Formula; Symmetry; System; Method; Remark; Formation enthalpy [eV]
InGa3S4; R3m; neutral Ga interstitial, 32-atom cell, from the pure elements; rVV10; -; 1.5
tetragonal Sc₄BiSb₂; I-42d, #122; neutral bismuth monovacancy, 28-atom cell, from the pure elements; PBEsol; -; 3.1
CrCo2Ge; Fm-3m; neutral Ge vacancy, 32-atom cell, from the pure elements; PBEsol; -; 3.3
tetragonal Sc₂PdCu; P4/mmm, #123; neutral antisite scandium on the copper sublattice, 32-atom cell, from the pure elements; PBEsol; -; 1.6
monoclinic Ga₂Al₄AsSb₅; C2, #5; neutral antisite antimony on the aluminum sublattice (next to 4 Sb), 36-atom cell, from the pure elements; r2SCAN+D3(BJ)-ATM; doubtful: it includes the strain energy of another functional's geometry; 2.1
tetragonal Cs₂SeF₂Cl₄; I4/mmm, #139; neutral chlorine interstitial, 36-atom cell, from the pure elements; PBEsol; doubtful; 0.9
BaBe2N2; I4/mcm; neutral N interstitial, 30-atom cell, from the pure elements; HSE06; doubtful: it includes the strain energy of another functional's geometry; 1.8
rhombohedral Bi₂Se₃; R-3c, #167; neutral antisite bismuth on the selenium sublattice, 30-atom cell, Se-rich; PBEsol; -; 2.5
LaH2Cl; -; neutral Cl vacancy in a sheet, 72-atom cell, from the pure elements; MACE-MPA-0 (machine-learned potential); -; 3.3
Ir2Zn2Ga; P4/mbm; neutral Zn vacancy, 30-atom cell, from the pure elements; MACE-MPA-0 (machine-learned potential); -; 1.7
cubic MnRhCoZn; F-43m, #216; neutral antisite cobalt on the zinc sublattice, 32-atom cell, from the pure elements; r2SCAN+rVV10; -; 0.2
trigonal RuCoCu₂Al₆; P3m1, #156; neutral antisite aluminum on the ruthenium sublattice, 40-atom cell, from the pure elements; PBEsol; -; 1.5
tetragonal CaYPt₂; P4/mmm, #123; neutral antisite yttrium on the platinum sublattice, 32-atom cell, from the pure elements; PET-OMAD-S (machine-learned potential); -; 2.6
SmC3O6H3; R3m; neutral O interstitial, 26-atom cell, from the pure elements; HSE06; doubtful: it includes the strain energy of another functional's geometry; -4.7
trigonal Ta₃Nb₂C₂N₃; P3m1, #156; neutral nitrogen monovacancy (next to 6 Ta), 40-atom cell, from the pure elements; r²SCAN; -; 3.7
orthorhombic Nb₂W₂Ge₃Si₅; Pmm2, #25; neutral niobium monovacancy (next to 2 Ge and 8 Si), 24-atom cell, from the pure elements; PBEsol; -; 3.9